Computed values

DFT (PBE) run on Au2S3I (space group R-3m), neutral I vacancy, 24-atom cell, from the pure elements (remark: doubtful: it includes the strain energy of another functional's geometry) finished: ΔE_f = -0.03 eV
MACE-MPA-0 (machine-learned potential) run on YNi2Ge2 (space group I4/mmm), neutral H interstitial, 25-atom cell, from the pure elements finished: ΔE_f = 0.17 eV
DFT (PBEsol) run on gallium(III) antimonide (space group P3m1), neutral Ga vacancy (VGa), 36-atom cell, Sb-rich growth conditions finished: ΔE_f = 1.56 eV
WC run on B2NP (space group Cm), neutral B vacancy (VB) (site 6 of 6), vs. pure elements, 24 atoms/cell (remark: doubtful: it includes the strain energy of another functional's geometry) finished: ΔE_f = 2.70 eV
DFT (PBEsol) run on α-quartz silicon(IV) oxide (space group P3121), neutral native O interstitial (O_i), 27-atom cell, O-rich growth conditions finished: ΔE_f = 1.98 eV
PBE+D3(BJ) run on diantimony tritelluride (space group R-3m), neutral antisite Sb on the Te sublattice (SbTe) (6-fold site), 35-atom cell, Te-rich growth conditions (remark: doubtful) finished: ΔE_f = 0.91 eV
DFT (PBEsol) run on HfZrCN (space group P3m1), neutral N vacancy, 36-atom cell, from the pure elements finished: ΔE_f = 2.56 eV
DFT (PBEsol) run on ordered Mg0.5Zn0.5O (space group Cm), neutral Mg vacancy (VMg) (site 1 of 3), vs. pure elements, 24 atoms/cell finished: ΔE_f = 8.31 eV
DFT (PBE) run on RbNaH2O2 (space group Pm), neutral Na-on-Rb antisite, 48-atom cell, from the pure elements finished: ΔE_f = 0.09 eV
rSCAN run on NiCo3Si8 (space group Pm-3m), neutral antisite Ni on the Si sublattice (NiSi), vs. pure elements, 24 atoms/cell (remark: doubtful: it includes the strain energy of another functional's geometry) finished: ΔE_f = 1.20 eV
MACE-MPA-0+D3(BJ) (machine-learned potential) run on zinc-blende AlAs (space group F-43m), neutral As-on-Al antisite, 32-atom cell, Al-rich finished: ΔE_f = 2.56 eV
DFT (PBEsol) run on SiGe (space group Cm), neutral Si-on-Ge antisite (site 3 of 5), 30-atom cell, Si-rich finished: ΔE_f = 0.03 eV
PBE+D3 run on Sn2CdMgO6 (space group R3), neutral native O interstitial (O_i), vs. pure elements, 40 atoms/cell (remark: doubtful: it includes the strain energy of another functional's geometry) finished: ΔE_f = 1.76 eV
DFT (PBE) run on Hf2GeSiO8 (space group I-4), neutral Si-on-Hf antisite (site 2 of 2), 24-atom cell, from the pure elements finished: ΔE_f = 6.83 eV
DFT-LDA run on ordered Sn0.125Si0.875C (space group Cm), neutral C vacancy (VC) (site 8 of 8), vs. pure elements, 32 atoms/cell (remark: doubtful: it includes the strain energy of another functional's geometry) finished: ΔE_f = 2.42 eV
revPBE run on Bi3Ga2In (space group P3m1), neutral In vacancy (VIn), vs. pure elements, 24 atoms/cell (remark: doubtful: it includes the strain energy of another functional's geometry) finished: ΔE_f = 0.69 eV